DFT results

InP (F-43m), O on P's site at the In core of the 90° Shockley partial, Burgers vector 1/6⟨112⟩, line along ⟨110⟩, glide plane (111), core structure: glide set, with the double-period reconstruction, one defect per 16.7 Å of line by r2SCAN (remark: this method missed its lab check in Si; includes the potential of a charged line, which depends on the cell) → defect–dislocation binding energy for q = +1, positive for attraction 0.96 eV
ZnSe (F-43m), In_Zn at the Se core of the 30° Shockley partial dislocation, Burgers vector 1/6⟨112⟩, line along ⟨110⟩, glide plane (111), lowest core structure found, one defect per 16.0 Å of line by r2SCAN (remark: this method missed its lab check in Si; includes the potential of a charged line, which depends on the cell) → defect–dislocation binding energy for q = +1, positive for attraction 0.86 eV
SiC (P63mc), N on the C sublattice at the Si-terminated core of the Frank partial dislocation of vacancy character, 4H polytype, Burgers vector 1/4[0001], line along ⟨11-20⟩, fault plane (0001), lowest core structure found, one defect per 12.3 Å of line by HSE06 on r2SCAN geometries (remark: the same calculation in r2SCAN missed its lab check in Si) → Eb to the dislocation (Eb > 0 attractive), EF − E_VBM = 0.59 eV 0.39 eV, Eb to the dislocation (Eb > 0 attractive), EF − E_VBM = 2.27 eV 0.86 eV
AlSb (F-43m), V_Sb at the Al core of the 30° Shockley partial dislocation, Burgers vector 1/6⟨112⟩, line along ⟨110⟩, glide plane (111), core structure: glide set, with its core atoms paired along the line, one defect per 17.5 Å of line by dielectric-dependent r2SCAN hybrid on r2SCAN geometries (remark: the same calculation in r2SCAN missed its lab check in Si; includes the potential of a charged line, which depends on the cell) → defect–dislocation binding energy for q = -1, positive for attraction 1.04 eV